According to RPBE//rev-vdW-DF2, the reaction Ru(EtCp)* + H* → Ru* + EtCpH* on Ru(0001) (EtCpH: 1-ethylcyclopentadiene) (remark: the saddle has no imaginary mode on a rigid slab; the saddle is only one stage's, and another may be higher; DFT didn't follow the whole path) has an activation barrier from the separately adsorbed reactants of 2.36 eV. At the r2SCAN+rVV10//rev-vdW-DF2 level, the reaction Ir(Me-amd)* + O* → Ir(CH3NC(CH3)NCH2)* + OH* on Ir(111) (Me-amd: N,N'-dimethylacetamidinate) (remark: the same calculation in rev-vdW-DF2 missed its lab check) shows an activation barrier from the separately adsorbed reactants of 1.45 eV. According to optB88-vdW//rev-vdW-DF2, the ALD surface step MoCl5* + B* → MoCl4* + BCl* on Mo(110) with 23.2 nm⁻² of preadsorbed B (1.12 nm² of surface per periodic cell) (remark: the same calculation in rev-vdW-DF2 missed its lab check on clean surfaces' barriers; the barrier may be too low, as DFT didn't follow the whole path; DFT didn't follow the whole path) has an activation barrier from the separately adsorbed reactants of 0.38 eV. According to r2SCAN+rVV10//rev-vdW-DF2, the elementary step RhF6* + Zn* → RhF5* + ZnF* on Rh(111) (remark: the same calculation in rev-vdW-DF2 missed its lab check; the energy of spin polarization is rev-vdW-DF2's; the path may rise further; a lower minimum lies just before the saddle; only an estimate, as no saddle converged; the slab's lower magnetic state isn't used; the top lies below the separated reactants or products) has an activation barrier from the separately adsorbed reactants of -0.11 eV.